First-principles data

wet-etch step in which H3PO4(aq) and H3O⁺(aq) together cleave the B-O bond of B(OH)F-OSi(OH)3 (model cluster for borosilicate glass), 1 M pre-complexed etchant, +3 explicit H2O, associative route by ωB97M-V/C-PCM//B3LYP-D4 (remark: this method missed its lab check) -> maximum Gibbs energy rise from the reactants or any minimum to a later transition state at 25 °C 53.7 kJ mol⁻¹, log₁₀(k_TST/s⁻¹) per bond (25 °C, [preassociated etchant] = 1 M) 3.4